Within PET-OMAD-S (machine-learned potential), GaAl2BN4 (Pm) is found to have an elastic Debye temperature of 842.8 K. GdSbO4 (P2/c) was studied in PBEsol+SOC, where its magnetic moment equals 1.16 μB per atom. Y2Cu3Zn (R-3m) was studied in HSE, where its theoretical band gap equals 0.00 eV. Within DFT-LDA, Ba2RhVO6 (Fm-3m) (on the lattice of Ba2RhTaO6) (remark: doubtful: the gap is so narrow that the bands may be crossed or inverted) is found to have a theoretical smallest direct gap of 0.149 eV. BaTiRhP2 (F222) was studied in GGA-PBEsol, where its density of states within about 0.4 eV of the Fermi level equals 0.468 states/eV per atom. rhombohedral EuOF was studied in MACE-MPA-0 (machine-learned potential), where its lowest optical phonon at the zone centre (negative if imaginary) equals 92.94 cm⁻¹. HfPt2S6 (C2/m) was studied in rVV10 (remark: doubtful), where its electron effective mass equals 0.76 electron masses. LiCuAl2Se4 (I-4) was studied in LC-ωPBE (remark: without LO-TO splitting), where its highest zone-center phonon equals 403 cm⁻¹. Within DFT-LDA, Si4C3Ge (P-43m) (biaxially strained by +1.5% in the (001) plane) is found to have an energy relative to the unstrained cell of 5.344 meV/atom and a mean in-plane stress, positive in tension of 4.610 GPa. Within MACE-MPA-0+D3(BJ) (machine-learned potential), K2BaMo2O8 (R-3m) is found to have an elastic constant C44 of 14.40 GPa, a Poisson's ratio (Hill average) of 0.328, a longitudinal speed of sound in a polycrystal of 3.742 km/s, a transverse speed of sound in a polycrystal of 1.895 km/s and an elastic Debye temperature of 242.3 K. Hg3As2I2 (C2/m) (at p = 1 GPa) was studied in MACE-MPA-0+D3(BJ) (machine-learned potential) (remark: without LO-TO splitting), where its highest zone-center phonon equals 207 cm⁻¹. Ti8PbGe3 (Imm2) was studied in vdW-DF3-opt2, where its density of states within about 0.4 eV of the Fermi level equals 0.882 states/eV per atom. Y2Au2In (Cmmm) was studied in r²SCAN, where its lowest optical phonon at the zone centre (negative if imaginary) equals 64.93 cm⁻¹. RbSrCO3F (P-6m2) (+1% biaxial strain in the (10-10) plane) was studied in M06-SX, where its theoretical band gap equals 6.13 eV. Within MACE-MPA-0 (machine-learned potential), ScCd3AlO6 (R3m) (remark: without LO-TO splitting) is found to have a highest zone-center phonon of 634 cm⁻¹. MgCdHgSe3 (Cm) was studied in PET-OMAD-S (machine-learned potential), where its shear modulus (Hill average) equals 13.56 GPa, its Young's modulus (Hill average) equals 37.22 GPa, its Poisson's ratio (Hill average) equals 0.372, its longitudinal speed of sound in a polycrystal equals 3.403 km/s, its transverse speed of sound in a polycrystal equals 1.536 km/s and its elastic Debye temperature equals 170.6 K.